DFT results

r2SCAN+rVV10 predicts that the reaction As-As + HF → As-F + H-As of one molecule with one As-As bond in glassy As2Se3 (at one 2.51 Å bond picked as typical, with the attacked As bonded to 2 Se and 1 As, and the leaving As to 2 Se and 1 As at angles of 94° and 101° to the bond, in the product) (remark: a learned potential made the glass) has a distance d between the As at the site of attack and the leaving As of 3.05 Å, a d(As–F) between the attacked atom and the F from the molecule of 1.80 Å, an internuclear distance r from the transferred H to the F of the attacking molecule of 4.00 Å and a d(As_leaving–H_transferred) of 1.53 Å.